Calculated properties

With r2SCAN on r2SCAN+rVV10 geometries, we obtain for a free-standing (001) film of 6 cation layers cut from monoclinic (P21/c) Hf0.5Zr0.5O2 (Hf and Zr in alternate planes, 2×1 cell, bare, doped with 2 Gd for Hf and 1 O vacancy per 53 Å² cell, dopants in the outermost cation layer at the face with the lower vacuum level before doping) (remark: not checked against measurements) a doping reaction energy (reactant: bixbyite Gd2O3, by-product: monoclinic HfO2) of -0.193 eV per Gd and a change in vacuum level difference upon doping (initially higher-E_vac face minus initially lower-E_vac face) of 0.76 eV. Calculations on a free-standing (110) film of 6 cation layers cut from rutile (P42/mnm) TiO2 (2×1 cell, bare, doped with 2 Gd for Ti and 1 O vacancy per 38 Å² cell, dopants in the middle layers) with r2SCAN on r2SCAN+rVV10 geometries (remark: not checked against measurements) yield a solution energy (taking up bixbyite Gd2O3 and giving off rutile TiO2) of 0.733 eV per Gd and a magnitude of the doping-induced change in the vacuum-level step of 0.74 eV.